dielectric-dependent PBE0 predicts that the amorphous Nd2O3/MoSe2 monolayer insulator-semiconductor interface (remark: a learned potential made the glass; this method failed its lab check; 4f levels left out) has a computed insulator gap of 4.952 eV. dielectric-dependent PBE0 gives the amorphous Hf0.9Lu0.1O1.95/Si insulator-semiconductor interface (remark: a learned potential made the glass; this method failed its lab check) a computed insulator gap of 6.188 eV. dielectric-dependent PBE0 gives the amorphous Mg0.8Ba0.2O/Ge insulator-semiconductor interface (remark: a learned potential made the glass; this method failed its lab check) a computed insulator gap of 5.392 eV. dielectric-dependent PBE0 gives the amorphous Si0.7Al0.3O1.59N0.18/GaN insulator-semiconductor interface (remark: a learned potential made the glass) a computed insulator gap of 8.084 eV. dielectric-dependent PBE0 gives the amorphous Lu2O3/GaN insulator-semiconductor interface (remark: a learned potential made the glass) a computed insulator gap of 5.494 eV. dielectric-dependent PBE0 gives the amorphous Ta2Zr2O9/Si insulator-semiconductor interface (remark: a learned potential made the glass; this method failed its lab check) a computed insulator gap of 5.552 eV. dielectric-dependent PBE0 predicts that the amorphous AlO1.09N0.27/MoSe2 monolayer insulator-semiconductor interface (remark: a learned potential made the glass; this method failed its lab check) has a computed insulator gap of 5.926 eV. dielectric-dependent PBE0 gives the amorphous Hf0.5Y0.5O1.5N0.17/4H-SiC insulator-semiconductor interface (remark: a learned potential made the glass) a computed insulator gap of 4.985 eV. dielectric-dependent PBE0 gives the amorphous ZrO1.71N0.19/MoS2 monolayer insulator-semiconductor interface (remark: a learned potential made the glass; this method failed its lab check) a computed insulator gap of 4.736 eV. dielectric-dependent PBE0 gives the amorphous Al0.9B0.1O1.5/4H-SiC insulator-semiconductor interface (remark: a learned potential made the glass) a computed insulator gap of 7.371 eV. dielectric-dependent PBE0 gives the amorphous B0.6Y0.4O1.29N0.14/Si3Ge insulator-semiconductor interface (remark: a learned potential made the glass; this method failed its lab check) a computed insulator gap of 6.860 eV. dielectric-dependent PBE0 gives the amorphous Mg0.9Y0.1O1.05/GaN insulator-semiconductor interface (remark: a learned potential made the glass) a computed insulator gap of 5.677 eV.